Computed values

Formula & Symmetry & System & Theory & Remark & Result \\
\hline
monoclinic Ga2Te2Se & Cc & - & r2SCAN and r2SCAN+rVV10 & signs depend on the cell's orientation & Pockels coefficient r33 9.01 pm/V; Pockels coefficient r13 -3.31 pm/V; Pockels coefficient r11 2.08 pm/V; Pockels coefficient r51 -1.81 pm/V; Pockels coefficient r23 -1.68 pm/V; Pockels coefficient r42 -1.01 pm/V \\
monoclinic Pd2P2O7 & C2/c & at 300 K & DFT-r2SCAN & - & 100 × F_cubic/F_harmonic at classical thermal displacements 13; % of heat-carrying phonon scattering from 4ph processes 28; percentage contribution of tunneling to thermal conductivity 4 \\
Ba2PtCu & R3m & - & PBEsol with spin–orbit coupling & - & phonon energy at which the cumulative resistivity at 77 K reaches 50% of its total 7.5 meV \\
hexagonal CoO & - & at 300 K & r2SCAN+U & - & lattice thermal conductivity along the a axis 53 W m⁻¹ K⁻¹; lattice thermal conductivity along the b axis 53 W m⁻¹ K⁻¹; lattice thermal conductivity along the c axis 60 W m⁻¹ K⁻¹ \\
orthorhombic UNa2TeO7 & Ama2 & - & DFT-r2SCAN & signs depend on the cell's orientation & Pockels coefficient r13 -1.59 pm/V; Pockels coefficient r51 -1.19 pm/V; Pockels coefficient r42 0.96 pm/V; Pockels coefficient r33 -0.62 pm/V; Pockels coefficient r23 0.03 pm/V \\
BaAgP & P63/mmc & - & HSE06 with spin–orbit coupling & - & relaxation-time-normalized electrical conductivity of the undoped crystal at 600 K 0.0056 ×10¹⁸ per Ω m s; relaxation-time-normalized electrical conductivity of the undoped crystal at 900 K 0.12 ×10¹⁸ per Ω m s \\
LaHf2Ir2 & I4/mmm & - & DFT-r2SCAN & - & plasma frequency ωp 3.7 eV; root-mean-square Fermi velocity 0.38 ×10⁶ m/s; Fermi-level density of states g(EF) summed over spin 0.80 per eV per atom; λ 0.48; transport EPC parameter 0.49; phonon energy at which the cumulative transport electron-phonon coupling reaches half its total 9.3 meV \\
monoclinic Nb2CuSr3O9 & C2/m & - & DFT-r2SCAN & has imaginary modes & wavenumber of the most imaginary phonon mode -114 1/cm; phonon cutoff frequency 850 1/cm; highest zone-center longitudinal optical phonon frequency 844 1/cm \\
tetragonal NiMgF4 & I41md & - & r2SCAN+U and HSE06 & - & static k value 5 \\
manganochromite (Cr2MnO4) & - & - & r2SCAN+U & - & one-dimensional rms displacement of Mn atoms at 0 K 0.041 angstrom; one-dimensional rms displacement of Cr atoms at 0 K 0.035 angstrom; one-dimensional rms displacement of O atoms at 0 K 0.051 angstrom \\
pyrochlore V2Tm2O7 & - & - & r2SCAN+U and HSE06 & - & high-frequency relative permittivity 5.49; ε_ion 117; refractive index (RI) 2.34; birefringence 0.000; sub-bandgap reflectance 0.161; high-frequency polarizability α∞ 17.4 Å³ per formula unit \\
monoclinic CrGa2NiO6 & C2/c & at 600 K & r2SCAN+U & - & 100 × F_cubic/F_harmonic at classical thermal displacements 22; % of heat-carrying phonon scattering from 4ph processes 6; percentage contribution of tunneling to thermal conductivity 7 \\